Computed values

## Sm3NS3 (Pnma, orthorhombic), Al interstitial defect
a hydrogen-like model (on r2SCAN's band mass) results
remark: a hydrogen-like estimate; 4f levels left out
donor ionisation energy EC − ED calculated with HSE06: 0.02 eV
min(ET − EV, EC − ET) for the deepest defect level in HSE06: 0.19 eV

## Ga27As26N (P1, triclinic), substitutional W impurity at the Ga site
the study of a defect in HSE06 (with r2SCAN's lattice and size correction) results
donor ionisation energy EC − ED calculated with HSE06: 0.44 eV
HSE06 defect acceptor level above the VBM: 0.99 eV
min(ET − EV, EC − ET) for the deepest defect level in HSE06: 0.44 eV

## B1 calcium oxide, substitutional Zr impurity at the Ca site
the study of a defect in HSE06 (with r2SCAN's lattice and size correction) results
donor ionisation energy EC − ED calculated with HSE06: 0.39 eV
HSE06 defect acceptor level above the VBM: 5.09 eV
min(ET − EV, EC − ET) for the deepest defect level in HSE06: 0.60 eV

## skippenite (Bi2TeSe2) (R-3m), interstitial Se
the study of a defect in HSE06 (with r2SCAN+rVV10's lattice and size correction) results
donor ionisation energy EC − ED calculated with HSE06: 0.78 eV
HSE06 defect acceptor level above the VBM: 1.10 eV
min(ET − EV, EC − ET) for the deepest defect level in HSE06: 0.38 eV

## ZnInGeAs3 (Cm, monoclinic), Si interstitial defect
a hydrogen-like model (on r2SCAN+rVV10's band mass) results
remark: a hydrogen-like estimate
donor ionisation energy EC − ED calculated with HSE06: 0.00 eV
min(ET − EV, EC − ET) for the deepest defect level in HSE06: 0.02 eV

## orthorhombic Ca3AsN, substitutional C impurity at the N site
the study of a defect in HSE06 (with r2SCAN+rVV10's lattice and size correction) results
donor ionisation energy EC − ED calculated with HSE06: 1.44 eV
HSE06 defect acceptor level above the VBM: 0.90 eV
min(ET − EV, EC − ET) for the deepest defect level in HSE06: 0.78 eV

## Mg6Se5S (C2/m), Nb on Mg's site
the study of a defect in HSE06 (with r2SCAN's lattice and size correction) results
donor ionisation energy EC − ED calculated with HSE06: 1.10 eV
min(ET − EV, EC − ET) for the deepest defect level in HSE06: 1.10 eV

## AgCuHgGeTe4 (I-4, tetragonal), H interstitial defect
a hydrogen-like model (on r2SCAN's band mass) results
remark: a hydrogen-like estimate
donor ionisation energy EC − ED calculated with HSE06: 0.01 eV
min(ET − EV, EC − ET) for the deepest defect level in HSE06: 0.01 eV

## BaTa2O6 (barium metatantalate) (P-31m, trigonal), substitutional Cr impurity at the Ta site
the study of a defect in HSE06 (with r2SCAN's lattice and size correction) results
donor ionisation energy EC − ED calculated with HSE06: 4.91 eV
HSE06 defect acceptor level above the VBM: 1.66 eV
min(ET − EV, EC − ET) for the deepest defect level in HSE06: 2.55 eV

## Cd2ZnTe2Se (Cmc21), Ti on Cd's site
the study of a defect in HSE06 (with r2SCAN's lattice and size correction) results
donor ionisation energy EC − ED calculated with HSE06: 0.85 eV
min(ET − EV, EC − ET) for the deepest defect level in HSE06: 0.84 eV

## ordered Sb2Te1.5Se1.5 (Cm, monoclinic), substitutional Zr impurity at the Sb site
a hydrogen-like model (on r2SCAN+rVV10's band mass) results
remark: a hydrogen-like estimate
donor ionisation energy EC − ED calculated with HSE06: 0.00 eV
min(ET − EV, EC − ET) for the deepest defect level in HSE06: 0.00 eV

## Ba4ZrO6 (R-3c), La on Ba's site
the study of a defect in HSE06 (with r2SCAN's lattice and size correction) results
donor ionisation energy EC − ED calculated with HSE06: 0.36 eV
min(ET − EV, EC − ET) for the deepest defect level in HSE06: 0.36 eV

## 4H-germanium, substitutional S
the study of a defect in HSE06 (with r2SCAN's lattice and size correction) results
donor ionisation energy EC − ED calculated with HSE06: 0.25 eV
min(ET − EV, EC − ET) for the deepest defect level in HSE06: 0.25 eV

## ordered Mg0.5Cd0.25Zn0.25Se (I-42m, tetragonal), substitutional Rh impurity at the Cd site
the study of a defect in HSE06 (with r2SCAN+rVV10's lattice and size correction) results
donor ionisation energy EC − ED calculated with HSE06: 2.21 eV
HSE06 defect acceptor level above the VBM: 2.22 eV
min(ET − EV, EC − ET) for the deepest defect level in HSE06: 0.52 eV

## γ-tungsten trioxide, substitutional Ta impurity at the W site
the study of a defect in HSE06 (with r2SCAN's lattice and size correction) results
donor ionisation energy EC − ED calculated with HSE06: 1.81 eV
HSE06 defect acceptor level above the VBM: 1.09 eV
min(ET − EV, EC − ET) for the deepest defect level in HSE06: 1.09 eV

## CdGaSbTe (R3m), interstitial Zn
a hydrogen-like model (on r2SCAN+rVV10's band mass) results
remark: a hydrogen-like estimate
donor ionisation energy EC − ED calculated with HSE06: 0.00 eV
min(ET − EV, EC − ET) for the deepest defect level in HSE06: 0.02 eV

## ZnMoO4 (zinc molybdate) (P-1, triclinic), substitutional Cl impurity at the O site
the study of a defect in HSE06 (with r2SCAN's lattice and size correction) results
donor ionisation energy EC − ED calculated with HSE06: 1.73 eV
HSE06 defect acceptor level above the VBM: 4.74 eV
min(ET − EV, EC − ET) for the deepest defect level in HSE06: 1.73 eV

## ordered Ga0.875Al0.125P (F-43m, cubic), substitutional Nb impurity at the Al site
the study of a defect in HSE06 (with r2SCAN's lattice and size correction) results
donor ionisation energy EC − ED calculated with HSE06: 1.70 eV
HSE06 defect acceptor level above the VBM: 2.21 eV
min(ET − EV, EC − ET) for the deepest defect level in HSE06: 0.57 eV

## ordered InSb0.75As0.25 (P-43m, cubic), Bi interstitial defect
a hydrogen-like model (on r2SCAN+rVV10's band mass) results
remark: a hydrogen-like estimate
donor ionisation energy EC − ED calculated with HSE06: 0.00 eV
min(ET − EV, EC − ET) for the deepest defect level in HSE06: 0.03 eV

## HfO2 (Pca21), Ti on Hf's site
the study of a defect in HSE06 (with r2SCAN's lattice and size correction) results
donor ionisation energy EC − ED calculated with HSE06: 5.19 eV
HSE06 defect acceptor level above the VBM: 3.58 eV
min(ET − EV, EC − ET) for the deepest defect level in HSE06: 2.51 eV

## ceria (CeO2), N interstitial defect
the study of a defect in HSE06 (with r2SCAN's lattice and size correction) results
donor ionisation energy EC − ED calculated with HSE06: 0.99 eV
HSE06 defect acceptor level above the VBM: 2.52 eV
min(ET − EV, EC − ET) for the deepest defect level in HSE06: 1.60 eV

## β-aluminum titanate, Ni interstitial defect
the study of a defect in HSE06 (with r2SCAN's lattice and size correction) results
donor ionisation energy EC − ED calculated with HSE06: 0.42 eV
min(ET − EV, EC − ET) for the deepest defect level in HSE06: 2.12 eV

## ReTe2 (rhenium ditelluride) (P-1, triclinic), Tc interstitial defect
the study of a defect in HSE06 (with r2SCAN+rVV10's lattice and size correction) results
donor ionisation energy EC − ED calculated with HSE06: 0.46 eV
HSE06 defect acceptor level above the VBM: 0.77 eV
min(ET − EV, EC − ET) for the deepest defect level in HSE06: 0.40 eV

## InGaN2 (Pmc21), Si on In's site
a hydrogen-like model (on r2SCAN's band mass) results
remark: a hydrogen-like estimate
donor ionisation energy EC − ED calculated with HSE06: 0.01 eV
min(ET − EV, EC − ET) for the deepest defect level in HSE06: 0.01 eV

## Cd2OTe (I-42d, tetragonal), substitutional Sc impurity at the Cd site
a hydrogen-like model (on r2SCAN's band mass) results
remark: a hydrogen-like estimate
donor ionisation energy EC − ED calculated with HSE06: 0.00 eV
min(ET − EV, EC − ET) for the deepest defect level in HSE06: 0.00 eV

## ScSb3Te6 (R-3m, rhombohedral), substitutional W impurity at the Sc site
the study of a defect in HSE06 (with r2SCAN+rVV10's lattice and size correction) results
donor ionisation energy EC − ED calculated with HSE06: 0.86 eV
min(ET − EV, EC − ET) for the deepest defect level in HSE06: 0.16 eV

## BiSc3S6 (P21/m), V on Sc's site
the study of a defect in HSE06 (with r2SCAN's lattice and size correction) results
donor ionisation energy EC − ED calculated with HSE06: 2.19 eV
HSE06 defect acceptor level above the VBM: 1.21 eV
min(ET − EV, EC − ET) for the deepest defect level in HSE06: 1.20 eV

## AgMg2AlTe4 (I-42m, tetragonal), Na interstitial defect
the study of a defect in HSE06 (with r2SCAN+rVV10's lattice and size correction) results
donor ionisation energy EC − ED calculated with HSE06: 0.37 eV
HSE06 defect acceptor level above the VBM: 2.33 eV
min(ET − EV, EC − ET) for the deepest defect level in HSE06: 0.37 eV

## WSeS (P-3m1), interstitial Fe
the study of a defect in HSE06 (with r2SCAN+rVV10's lattice and size correction) results
donor ionisation energy EC − ED calculated with HSE06: 0.03 eV
min(ET − EV, EC − ET) for the deepest defect level in HSE06: 0.10 eV

## CaFe2O4-type strontium indate, substitutional Ru impurity at the In site
the study of a defect in HSE06 (with r2SCAN's lattice and size correction) results
donor ionisation energy EC − ED calculated with HSE06: 1.02 eV
min(ET − EV, EC − ET) for the deepest defect level in HSE06: 1.31 eV

## Bi14MoO24 (P1, triclinic), substitutional Ru impurity at the Bi site
the study of a defect in HSE06 (with r2SCAN's lattice and size correction) results
donor ionisation energy EC − ED calculated with HSE06: 2.09 eV
HSE06 defect acceptor level above the VBM: 2.92 eV

## ilmenite lithium niobate, substitutional He impurity at the Li site
the study of a defect in HSE06 (with r2SCAN's lattice and size correction) results
donor ionisation energy EC − ED calculated with HSE06: 4.18 eV
HSE06 defect acceptor level above the VBM: 1.43 eV
min(ET − EV, EC − ET) for the deepest defect level in HSE06: 1.43 eV